Simulation summary

Task: estimate the transition-state theory on optB88-vdW//r2SCAN+rVV10 result for MoCl5 adsorbed on a full inhibitor layer of phenylphosphonic acid (bound by PhPO3H2 + OH* → PC6H6O3* + H2O; 3.4 per nm²), less one molecule per cell, on amorphous SiO2 surface bearing 4.1 OH groups per nm² (lateral cell area 1.45 nm², under 10 Pa of gas) (remark: not checked against measurements; one patch of a glass that a learned potential made; the slab has a lower form; with estimated vibrations).
Answer: log10 of the equilibrium fractional coverage by the intact molecule, ignoring reactions (400 °C) -0.1